[DFT (r2SCAN)] rubidium copper trichloride [C2/c]: mean electron effective mass = 18.00 m_e
[DFT (r2SCAN)] PdNb2O6 [C2/c]: mean electron effective mass = 1.30 m_e
[r2SCAN+rVV10] Rb2ZnSnCl6 [P1]: mean electron effective mass = 0.98 m_e
[r2SCAN+rVV10] LiPb2InBr6 [R3]: mean electron effective mass = 0.95 m_e
[DFT (r2SCAN)] AlPaGeO6 [P-31c]: mean electron effective mass = 20.00 m_e
[DFT (r2SCAN)] BiCo2GaS6 [P21/m]: mean electron effective mass = 1.30 m_e
[DFT (r2SCAN)] scheelite gadolinium orthotantalate: mean electron effective mass = 6.10 m_e
[DFT (r2SCAN)] SrPd2S4 [P21/m]: mean electron effective mass = 0.72 m_e